Crystal, Symmetry, Method, Resistivity times mean free path along worst axis [×10⁻¹⁶ Ω m²]
Ti4CoC2, Cmcm, DFT (r2SCAN), 47.9
Co3Sc2Si4, "Cmce, orthorhombic", DFT (r2SCAN), 25.3
Mg5Au4Al, P4/mmm, DFT (r2SCAN), 10.9
Fe4Hf3Ti, "P4/mmm, tetragonal", DFT (r2SCAN), 36.4